{"formula": "rutile TiO2 with 2 Ga_Ti and 1 V_O per 8-f.u. cell", "case": "most stable configuration found, (110)-oriented film coherently strained on RuO2, P1 symmetry, ideal rutile axes with a ≤ b", "xc": "PBEsol on r²SCAN+rVV10 geometries", "remark": "not checked against measurements; for one orientation of the dopants", "mean Born effective charge of O along a [e]": -2.72, "mean Born effective charge of O along b [e]": -2.81, "mean Born effective charge of O along c [e]": -3.13}
{"formula": "hydroxylated α-cristobalite SiO2(101) (single silanols, 4.9 OH/nm²)", "case": "O atom (in C3H7Cl2HfO; bonded to C and Hf) of the adsorbed product of the step O-HfCl3* + iPrOH → O-HfCl2(OiPr)* + HCl (earlier: HfCl4 binds at O-H and loses Cl as HCl), surface coverage 0.61 nm⁻²", "xc": "HSE06 ΔSCF on r²SCAN+rVV10 geometries", "remark": "its lab check passed, but had no case like this; the product may have lower forms", "core-level O 1s binding energy (from the vacuum level of the adsorbate-free surface, calibrated to one measured line) [eV]": 536.95, "core-level O 1s binding-energy shift (relative to the substrate's own line) [eV]": -1.00}
{"formula": "one Co atom on free-standing monolayer 1T-ZrS2 with two S vacancies, one in each face and as close as they can be", "case": "where it lands", "xc": "r²SCAN+rVV10", "remark": "the spin state depends on the k-mesh", "Hirshfeld moment of Co [μB]": 0.54, "net spin moment [μB]": 1}
{"formula": "surface reaction RhO(ads) → Rh(ads) + O(ads) on Rh(211)", "xc": "harmonic transition-state theory on rev-vdW-DF2", "remark": "this method missed its lab check on barriers", "log10 of the forward rate constant in s⁻¹ (200 °C)": 6.1, "log10 of the forward rate constant in s⁻¹ (300 °C)": 7.3, "log10 of the forward rate constant in s⁻¹ (400 °C)": 8.1, "log10 of the backward rate constant in s⁻¹ (300 °C, per site at unit coverages)": 8.4}
{"formula": "CCHCHCCHCO(a) → CHCCHCHC(a) + CO(a) on the iridium (111) surface", "xc": "harmonic transition-state theory on r²SCAN+rVV10//rev-vdW-DF2", "remark": "the same calculation in rev-vdW-DF2 missed its lab check on barriers", "log10 of the forward rate constant in s⁻¹ (200 °C)": 7.8, "log10 of the forward rate constant in s⁻¹ (300 °C)": 8.9, "log10 of the forward rate constant in s⁻¹ (400 °C)": 9.6, "log10 of the backward rate constant in s⁻¹ (300 °C, per site at unit coverages)": -0.8}
{"formula": "Ru(0001)-p(2×2)-O (θ = 1/4, hcp sites)", "case": "surface Ru atom (bonded to O, H and 9 Ru; 1.2 Å below the adsorbate-free surface's top heavy atom; one of 3 alike) beside intact adsorbed SiH(NMe2)3, surface coverage 0.99 nm⁻²", "xc": "r²SCAN ΔSCF on r²SCAN+rVV10 geometries", "remark": "its lab check passed, but had no case like this; at best metastable, as a reacted form is lower", "core-level Ru 3d5/2 binding energy (from the Fermi level, calibrated to one measured line) [eV]": 279.94, "core-level Ru 3d5/2 binding-energy shift (relative to the substrate's own line) [eV]": -0.05, "initial-state part of the Ru 3d5/2 shift (relative to the substrate's own line) [eV]": 0.05, "final-state (screening) part of the Ru 3d5/2 shift (relative to the substrate's own line) [eV]": -0.10}
{"formula": "reaction HfCl3(OAc)(g) + e⁻ → HfCl3⁻(g) + OAc(g)", "xc": "ωB97M-V//ωB97X-D3(BJ)", "remark": "not checked against measurements", "thermochemical threshold energy at 0 K [eV]": 4.43}
{"formula": "the transition state of the gas-phase oxidative addition Mo(CO)5 + CH3OH → MoH(CH3O)(CO)5", "case": "singlet path", "xc": "ωB97X-D3(BJ)", "magnitude of the imaginary frequency [cm-1]": 1119, "C-H distance (additional bond between the two reactants) [Å]": 1.70, "C-H Mayer bond order (additional bond between the two reactants)": 0.20, "total Hirshfeld charge on the first reactant's atoms [e]": 0.23}
{"formula": "tetragonal SnO2 (P42/mnm) with 4.17% of the Sn atoms replaced by Si (1.1×10²¹ cm⁻³)", "case": "periodic neutral impurities, r2SCAN lattice of the undoped host, spin-orbit coupling neglected", "xc": "r²SCAN", "remark": "not checked against measurements", "number of free carriers per dopant in the host's bands": 0.00}
{"formula": "dissociative electron attachment to gas-phase SiHCl3 yielding SiCl3⁻ + H", "xc": "CCSD(T)//ωB97X-D3(BJ)", "remark": "not checked against measurements", "thermochemical threshold energy at 0 K [eV]": 1.02}
{"formula": "gas-phase reaction CH3C(O)OH + SiH(OSiH3)3 → H2 + Si(OSiH3)3(OC(O)(CH3))", "case": "second reactant: a molecular model of a hydride; surface modeled: silica", "xc": "ωB97X-D3(BJ)", "reaction entropy at 298 K and 1 bar [J/(mol K)]": -61.5, "zero-point contribution to the reaction enthalpy [kJ/mol]": -19.4}
{"formula": "(100)-oriented Mo3Al surface", "sg": "Pm-3n, No. 223", "case": "outer planes as cut: AlMo2/Mo/AlMo2/Mo at depths of 0.0/1.2/2.5/3.7 Å", "xc": "r²SCAN+rVV10//rev-vdW-DF2", "remark": "not checked against measurements", "surface energy (at mid-range chemical potentials) [J/m²]": 3.1}
{"formula": "pristine copper (111) substrate", "case": "F atom (bonded to Al, and to Cu of the surface) of intact adsorbed AlMe2F, surface coverage 1.14 nm⁻²", "xc": "RPBE ΔSCF on r²SCAN+rVV10 geometries", "remark": "not checked against measurements", "core-level F 1s binding-energy shift (relative to F bonded to Al in gaseous AlMe2F, after adding the adsorbate-free surface's work function) [eV]": -2.46}
{"formula": "gaseous RuMe3", "case": "name: trimethylruthenium", "xc": "r²SCAN-D4//ωB97X-D3(BJ)", "remark": "not checked against measurements", "vertical ionization energy [eV]": 7.29, "adiabatic ionization energy [eV]": 7.19, "vertical electron affinity [eV]": 0.72, "adiabatic electron affinity [eV]": 0.81, "anion vertical detachment energy [eV]": 0.80}
{"formula": "interstitial hydrogen near the interface between amorphous Al2O3 and the underlying amorphous InGa3Zn2O8", "case": "host a-InGa3Zn2O8, depth from interface 1: 0.6 Å, bonded neighbors: 1 O at q = +1, 1 Zn at q = -1", "xc": "HSE", "remark": "one site in one model; one charge is only metastable; its depth differs with its charge; this method missed its lab check", "transition level above valence band of amorphous InGa3Zn2O8 (+1/0) [eV]": 5.65, "transition level below conduction band of amorphous InGa3Zn2O8 (+1/0) [eV]": -2.79, "transition level above valence band of amorphous Al2O3 (+1/0) [eV]": 5.39, "transition level below conduction band of amorphous Al2O3 (+1/0) [eV]": 0.05}
{"formula": "aqueous cleavage of the Al-O bond of Al(OH)2(H2O)-OSi(OH)3 (a cluster model of a silicate of Al) by water", "case": "hydrolysis in pure water, 3 additional explicit water molecules", "xc": "ωB97M-V/SMD//B3LYP-D4", "remark": "this method missed its lab check; includes the metal's uptake of water; the metal may hold too few waters; forms with a further bridge, which can be much lower, were left out", "electronic energy of the reactant complex relative to the separated reactants [kJ/mol]": -80.5, "electronic energy of the transition state relative to the separated reactants (Al-O breaks) [kJ/mol]": -36.1, "electronic energy of the product complex relative to the separated reactants [kJ/mol]": -51.7}
{"formula": "the gas-phase dissociative ionization e⁻ + SiF(OMe) → SiF⁺ + OCH3 + 2 e⁻", "xc": "CCSD(T)//ωB97X-D3(BJ)", "remark": "not checked against measurements", "thermochemical threshold energy at 0 K [eV]": 12.38}
{"formula": "zinc blende Al0.67Sc0.33N with Gd on 16.7% of the cation sites", "case": "stress-free, one quasi-random Al24Sc16Gd8N48 cell", "xc": "r²SCAN+rVV10", "volume per cation site [Å³]": 25.69}
{"formula": "(110)-oriented RhAl with Al(CH3CH(CH2)CH3)2F adsorbed on its Al/Rh-terminated surface", "xc": "r²SCAN+rVV10//rev-vdW-DF2", "remark": "the same calculation in rev-vdW-DF2 missed its lab check on binding energies", "harmonic free energy of adsorption at 10 Pa (200 °C) [eV]": -0.94, "harmonic free energy of adsorption at 10 Pa (300 °C) [eV]": -0.63, "harmonic free energy of adsorption at 10 Pa (400 °C) [eV]": -0.32}
{"formula": "zinc-blende boron phosphide", "sg": "F-43m, No. 216", "case": "antimony atom occupying a boron lattice site, neutral defects, 1 × 10²⁰ cm⁻³, 300 K, RTA", "xc": "HSE06 (partly with r²SCAN force constants) + T-matrix and Boltzmann transport", "remark": "the same calculation in r2SCAN missed its lab check; rough, as its electronic state depends on the k-points", "phonon frequency (below which 50% of the heat is carried) [THz]": 5.8, "phonon mean free path (below which 50% of the heat is carried) [nm]": 110}
{"formula": "Si(100)-(2×1), with one H on each dimer atom", "case": "band of the skeletal bend at N bonded to two C and Hf (mixed with the skeletal bend at Hf bonded to five C, two N and Si; motion of the slab's own bonds; 2 modes per cell) at the reacting site after the step Si-H* + HfCp(NMe2)3 → Si-Hf(C5H5)(NMe2)2* + HNMe2, 1.2 nm² cell", "xc": "rev-vdW-DF2", "remark": "not checked against measurements; the product may have lower forms; less sure, as it couples to atoms that were held", "infrared intensity (per cell, field normal to the surface) [km/mol]": 2.3}
{"formula": "aqueous [PtCl(H2O)3]⁺", "case": "square planar, singlet", "xc": "B3LYP-D4/C-PCM with no outer waters", "O-H bond length of the most positive H [Å]": 0.976, "zero-point energy [kJ/mol]": 206.5, "coordination number of Pt": 4}
{"formula": "amorphous In-Ga-Zn-O (In:Ga:Zn = 5:1:6)", "case": "In atom (bonded to 6 O; 3.16 Å from the defect) at interstitial H (charge -1; as H on metal; nearest metals Ga at 1.6 Å, Ga at 2.4 Å, Zn at 2.4 Å, Zn at 2.9 Å and In at 3.2 Å)", "xc": "LAK on r²SCAN geometries", "remark": "such values missed their lab check, which had only other elements; a learned potential made the glass; usually not the lowest form at this charge; the sign means little, as η is near 1", "quadrupole coupling C_Q of ¹¹⁵In [MHz]": -236}
{"formula": "4H-SiC", "sg": "P63mc", "case": "B migration by the vacancy mechanism, path: the lowest for long-range travel within one plane, on C's site, paired with a vacancy of C, charge -1", "xc": "HSE", "remark": "a rival form or path lies close; not checked against measurements", "lowest principal value of the saddle's elastic dipole less the ground state's orientation average (positive if it expands the crystal) [eV]": -12.5, "middle principal value of the saddle's elastic dipole less the ground state's orientation average (positive if it expands the crystal) [eV]": -11.4, "highest principal value of the saddle's elastic dipole less the ground state's orientation average (positive if it expands the crystal) [eV]": 30.3}
{"formula": "the reaction IrCp(CO)2(g) + 2 Al(CH3)3(g) → IrAl(s) + Al(CH3)2Cp(g) + C2H4(g) + 2 CO(g) + 2 CH4(g)", "xc": "RPBE//rev-vdW-DF2", "remark": "this method missed its lab check, putting depositions too far uphill", "electronic reaction energy [eV]": -1.07, "reaction free energy with each gas at 1 bar (200 °C) [eV]": -2.66, "reaction free energy with each gas at 1 bar (300 °C) [eV]": -2.98, "reaction free energy with each gas at 1 bar (400 °C) [eV]": -3.28}
{"formula": "gas-phase dissociative ionization e⁻ + AlMe(OH) → Al(OH) + CH3⁺ + 2 e⁻", "xc": "CCSD(T)//ωB97X-D3(BJ)", "remark": "not checked against measurements", "thermochemical threshold energy at 0 K [eV]": 11.17}
{"formula": "the gas-phase dissociative electron attachment e⁻ + AsH2(OEt) → AsH(OEt) + H⁻", "xc": "ωB97M-V//ωB97X-D3(BJ)", "remark": "not checked against measurements", "thermochemical threshold energy at 0 K [eV]": 2.19}
{"formula": "wurtzite Ga0.75Sc0.25N containing 16.7 at.% indium relative to total cations", "case": "σ = 0, Ga28Sc12In8N48 SQS (one configuration), lowest path found for P reversal of 48 f.u., no constraint on the path", "xc": "HSE06 on r²SCAN+rVV10 geometries", "remark": "not checked against measurements", "switching barrier [meV per formula unit]": 84.7}
{"formula": "the gas-phase ion-pair formation e⁻ + InMePh → InMe⁺ + Ph⁻ + e⁻", "xc": "r²SCAN-D4//ωB97X-D3(BJ)", "remark": "not checked against measurements", "thermochemical threshold energy at 0 K [eV]": 7.89}
{"formula": "Re at the Σ13 (510)[001] symmetric tilt grain boundary in bcc Mo", "case": "1 solute atom per 0.76 nm²", "xc": "RPBE", "remark": "only its sign in r2SCAN was checked against measurements", "Rice-Wang change in the work of separation per solute atom (negative if embrittling) (solute at its most stable site on either fracture surface) [eV]": 0.15}
{"formula": "P–Lu pair (neutral atoms, isolated)", "case": "lowest electronic state found, classical scattering, repulsive part of the potential, vs. center-of-mass energy", "xc": "scalar-relativistic LDA", "remark": "not checked against measurements", "momentum-transfer cross section (at 100 eV) [Å²]": 3.89, "momentum-transfer cross section (at 300 eV) [Å²]": 2.41, "momentum-transfer cross section (at 1000 eV) [Å²]": 1.26, "momentum-transfer cross section (at 3000 eV) [Å²]": 0.644}
{"formula": "Mg–Rb pair (neutral atoms, isolated)", "case": "best candidate found for the electronic ground state", "xc": "scalar-relativistic r²SCAN", "energy of the next electron configuration found above the lowest (0.7 Å apart) [eV]": 0.06, "energy of the next electron configuration found above the lowest (0.8 Å apart) [eV]": 0.46, "energy of the next electron configuration found above the lowest (0.9 Å apart) [eV]": 0.38, "energy of the next electron configuration found above the lowest (1 Å apart) [eV]": 0.02, "energy of the next electron configuration found above the lowest (1.1 Å apart) [eV]": 0.32, "energy of the next electron configuration found above the lowest (1.2 Å apart) [eV]": 0.46}